Task: estimate the r²SCAN+U result for La₂CoFeO₆ (C2/m, no. 12).
Answer: ρ_calc 6.82 g/cm³

Q: What does r²SCAN+rVV10 give for MgMn₂As₂ (P3̄m1, no. 164)?
A: The ρ_calc is 4.90 g/cm³, the energy relative to competing phases is -11 meV per atom and the energy of cohesion is 3.52 eV/atom.

Task: estimate the r2SCAN result for Zr₂Tc₃Co (R3̄m, no. 166).
Answer: ρ_calc 9.08 g/cm³, energy relative to competing phases 5 meV per atom, energy of cohesion 6.14 eV/atom and total density of states (TDOS) at EF 0.83 per eV per atom

Q: What does r²SCAN+rVV10 give for Sr₃In₄Pb (Cmcm, no. 63)?
A: The ρ_calc is 6.22 g/cm³, the energy relative to competing phases is 14 meV per atom, the energy of cohesion is 3.08 eV/atom and the total density of states (TDOS) at EF is 0.19 per eV per atom.

Q: What does r²SCAN+rVV10 give for Ba₂Cd₃Bi₄ (Cmce, no. 64)?
A: The ρ_calc is 8.49 g/cm³, the energy relative to competing phases is -2 meV per atom, the energy of cohesion is 2.67 eV/atom and the total density of states (TDOS) at EF is 0.32 per eV per atom.

Q: What does r²SCAN+rVV10 give for LiSb (P4/mmm, no. 123)?
A: The ρ_calc is 5.01 g/cm³, the energy of cohesion is 2.66 eV/atom and the total density of states (TDOS) at EF is 0.281 per eV per atom.

Q: What does r2SCAN give for YbMg₄Cu (P6̄2m, no. 189)?
A: The ρ_calc is 4.18 g/cm³, the energy relative to competing phases is 25 meV per atom, the energy of cohesion is 2.21 eV/atom and the total density of states (TDOS) at EF is 0.68 per eV per atom.

Q: What does r²SCAN+rVV10 give for 1T-PtTe₂?
A: The ρ_calc is 9.96 g/cm³, the energy relative to competing phases is -80 meV per atom, the energy of cohesion is 4.10 eV/atom and the total density of states (TDOS) at EF is 0.41 per eV per atom.
Experiment gives it a density of 9.8 g/cm³ (CdI2 type, single crystal, slightly Pt-deficient, trace S, hydrostatic weighing).

Q: What does r2SCAN give for ScReC2 (R-3m)?
A: The ρ_calc is 9.78 g/cm³, the energy relative to competing phases is 178 meV per atom, the energy of cohesion is 6.97 eV/atom and the total density of states (TDOS) at EF is 0.22 per eV per atom.

Q: What does r2SCAN give for RbLiCrO4 (P31c)?
A: The ρ_calc is 3.02 g/cm³, the energy relative to competing phases is -11 meV per atom and the energy of cohesion is 4.61 eV/atom.

Q: What does r²SCAN+rVV10 give for ThAl (Cmcm)?
A: The ρ_calc is 8.05 g/cm³, the energy relative to competing phases is 25 meV per atom, the energy of cohesion is 5.39 eV/atom and the total density of states (TDOS) at EF is 0.85 per eV per atom.
As measured, it has a density of 8.111 g/cm³ (X-ray density).

Task: estimate the r2SCAN result for ReO₂ (P4/mmm, no. 123).
Answer: ρ_calc 11.08 g/cm³, energy relative to competing phases 551 meV per atom and total density of states (TDOS) at EF 0.71 per eV per atom
Experimentally, ReO2 (phase not stated) has a density of 11.4 g/cm³ (orthorhombic).

Q: What does r2SCAN give for NaSr₃TaO₆ (R3̄c, no. 167)?
A: The ρ_calc is 5.83 g/cm³, the energy relative to competing phases is -42 meV per atom and the energy of cohesion is 5.91 eV/atom.

Task: estimate the r2SCAN result for Li₃VO₃ (R3m, no. 160).
Answer: ρ_calc 3.25 g/cm³, energy relative to competing phases 128 meV per atom and energy of cohesion 4.76 eV/atom

Task: estimate the r²SCAN+rVV10 result for RbBr₂Cl (Pmc2₁, no. 26).
Answer: ρ_calc 3.43 g/cm³, energy relative to competing phases 33 meV per atom and energy of cohesion 2.41 eV/atom

Q: What does r2SCAN give for TaH₂ (R3m, no. 160)?
A: The ρ_calc is 13.21 g/cm³, the energy relative to competing phases is 8 meV per atom and the total density of states (TDOS) at EF is 0.26 per eV per atom.

Q: What does rev-vdW-DF2 give for ZrI (P4/nmm, no. 129)?
A: The ρ_calc is 6.65 g/cm³, the energy relative to competing phases is 354 meV per atom and the total density of states (TDOS) at EF is 1.15 per eV per atom.

Q: What does r2SCAN give for gamma-TiH (P4₂/mmc, no. 131)?
A: The ρ_calc is 4.10 g/cm³, the energy relative to competing phases is -11 meV per atom and the total density of states (TDOS) at EF is 0.43 per eV per atom.

Q: What does r2SCAN give for Al₃Ge₅Si₂As₂ (P3m1, no. 156)?
A: The ρ_calc is 4.00 g/cm³, the energy relative to competing phases is 46 meV per atom, the energy of cohesion is 3.93 eV/atom and the total density of states (TDOS) at EF is 0.18 per eV per atom.

Task: estimate the r²SCAN+D4 result for SbO2F (C2/c).
Answer: ρ_calc 5.80 g/cm³

Q: What does r2SCAN give for RhH₂ (R3̄m, no. 166)?
A: The ρ_calc is 8.38 g/cm³, the energy relative to competing phases is 66 meV per atom, the energy of cohesion is 3.33 eV/atom and the total density of states (TDOS) at EF is 0.28 per eV per atom.

Q: What does r²SCAN+rVV10 give for Na₂SbAsSe₄ (P1̄, no. 2)?
A: The ρ_calc is 4.36 g/cm³, the energy relative to competing phases is 14 meV per atom and the energy of cohesion is 3.05 eV/atom.

Q: What does r2SCAN give for Li2BiSb (Fm-3m)?
A: The ρ_calc is 6.43 g/cm³, the energy relative to competing phases is 125 meV per atom, the energy of cohesion is 2.37 eV/atom and the total density of states (TDOS) at EF is 0.32 per eV per atom.

Q: What does r2SCAN give for TiWC₂ (R3̄m, no. 166)?
A: The ρ_calc is 10.42 g/cm³, the energy of cohesion is 7.47 eV/atom and the total density of states (TDOS) at EF is 0.285 per eV per atom.